Calculated properties

We ran vdW-DF3-opt1 on Hf substituting for Nb (site 2 of 2) in Ti2WNb2C5 (space group R3m) (1 in 8) (remark: doubtful: it includes the strain energy of another functional's geometry) and found that its substitution energy E_sub is -0.72 eV. When molybdenum at the titanium position in alpha2-Ti₃Al (1 in 18) is calculated with HSE (remark: doubtful: it includes the strain energy of another functional's geometry), the substitution energy E_sub is 0.15 eV. We ran MACE-MPA-0 (machine-learned potential) on Sb substituting for Nb in Zr5NbCN5 (space group P4/mmm) (1 in 4) and found that its substitution energy E_sub is 4.77 eV. We ran GGA-PBEsol on gold at the platinum position (site 1 of 4) in Pt₂Ag (space group P3) (1 in 24) and found that its substitution energy E_sub is 0.03 eV. When tantalum at the calcium position in SrCaRh₂Ge₂ (space group P4mm) (1 in 4) is calculated with r²SCAN, the substitution energy E_sub is 2.10 eV. We ran r2SCAN+SOC on molybdenum at the niobium position (site 3 of 4) in Ta₃Nb₅P₈ (space group Amm2) (1 in 10) and found that its substitution energy E_sub is 0.88 eV. When zinc at the beryllium position in wurtzite BeO (space group P6₃mc) (1 in 36) is calculated with GGA-PBEsol, the substitution energy E_sub is 3.73 eV. We ran GGA-PBEsol on tantalum at the niobium position in Nb₂Cr₃Fe (space group R3̄m) (1 in 8) and found that its substitution energy E_sub is -0.22 eV. We ran r²SCAN on tantalum at the yttrium position in YCo₂Ga₂ (space group I4/mmm) (1 in 5) and found that its substitution energy E_sub is 2.83 eV. When Pb substituting for Ta in 2H-TaS2 (space group P63/mmc) (1 in 8) is calculated with rev-vdW-DF2 (remark: doubtful: it includes the strain energy of another functional's geometry), the substitution energy E_sub is 5.73 eV. When indium at the palladium position in YPdAl₅ (space group P4/mmm) (1 in 4) is calculated with GGA-PBEsol, the substitution energy E_sub is 3.98 eV. When Sb substituting for Nb in A15 Nb3Si (space group Pm-3n) (1 in 24) is calculated with optB86b-vdW (remark: doubtful: it includes the strain energy of another functional's geometry), the substitution energy E_sub is 0.55 eV. We ran r2SCAN+rVV10 on tin at the aluminum position in Ga₂AlSb₃ (space group P31m) (1 in 6) (remark: doubtful) and found that its substitution energy E_sub is 1.11 eV. We ran HSE on selenium at the oxygen position (site 6 of 6) in Ca₂LaNbO₆ (space group Pc) (1 in 24) and found that its substitution energy E_sub is 3.91 eV. We ran r²SCAN on osmium at the iron position (10-fold site) in Fe₆B₂Si (space group Immm) (1 in 24) and found that its substitution energy E_sub is 0.52 eV. When phosphorus at the sulfur position (next to 3 Re) in Re₃SnS₄Te₄ (space group R3m) (1 in 16) is calculated with r²SCAN, the substitution energy E_sub is 0.74 eV. We ran GGA-PBEsol on phosphorus at the nitrogen position (site 1 of 3) in SrMg₂CrN₄ (space group Pmn2₁) (1 in 16) and found that its substitution energy E_sub is 1.13 eV. When Ag substituting for In (site 2 of 3) in Cu2In3Ga (space group P-4m2) (1 in 12) is calculated with r2SCAN+SOC (remark: doubtful), the substitution energy E_sub is 0.30 eV. We ran SG4 on arsenic at the titanium position in Ti₃Sn (space group Pm3̄m) (1 in 24) (remark: doubtful: it includes the strain energy of another functional's geometry) and found that its substitution energy E_sub is -0.94 eV. When copper at the iron position (next to 8 Fe) in D03 Fe₃Al (1 in 24) is calculated with BEEF-vdW (remark: doubtful: it includes the strain energy of another functional's geometry), the substitution energy E_sub is 0.67 eV. We ran HSE on germanium at the phosphorus position in LiMnPO₅ (space group P1̄) (1 in 4) and found that its substitution energy E_sub is 4.51 eV. We ran r²SCAN on indium at the platinum position in Ba₄PtO₆ (space group R3̄c) (1 in 4) and found that its substitution energy E_sub is -1.41 eV. We ran GGA-PBEsol on manganese at the iron position in calcite-type FeBO₃ (1 in 8) and found that its substitution energy E_sub is -1.28 eV. We ran HSE on Ti substituting for Nb in Nb8Fe2PdSb4 (space group C2) (1 in 16) and found that its substitution energy E_sub is -0.40 eV. When aluminum at the germanium position (next to 8 Pd and 1 Zr) in ZrPd₃Ge₂ (space group Pmc2₁) (1 in 8) is calculated with SevenNet-l3i5 (machine-learned potential), the substitution energy E_sub is -0.57 eV. We ran r²SCAN on chromium at the aluminum position in CsCl-type IrAl (1 in 16) and found that its substitution energy E_sub is 1.61 eV. When platinum at the rhodium position (4-fold site) in YRh₆Si₄ (space group P6̄m2) (1 in 18) is calculated with GGA-PBEsol, the substitution energy E_sub is -0.11 eV. We ran r2SCAN+rVV10 on lead at the iron position in FeF₃ (space group I4₁/amd) (1 in 8) and found that its substitution energy E_sub is 2.23 eV. When Te substituting for N in 3R beta-CuCNS (space group R3m) (1 in 13) is calculated with vdW-DF2 (remark: doubtful: it includes the strain energy of another functional's geometry), the substitution energy E_sub is 3.78 eV. We ran HSE on arsenic at the silicon position (3-fold site) in Hf₂Ni₂Si₃ (space group P2₁/m) (1 in 12) and found that its substitution energy E_sub is 0.74 eV. We ran MACE-MPA-0+D3(BJ) (machine-learned potential) on platinum at the tellurium position in hexagonal GaTe (space group P6₃/mmc) (1 in 16) and found that its substitution energy E_sub is 1.47 eV. We ran mBEEF on phosphorus at the sulfur position (site 2 of 2) in Ag₂ZnSnS₃Te (space group P1) (1 in 15) (remark: doubtful: it includes the strain energy of another functional's geometry) and found that its substitution energy E_sub is 1.47 eV.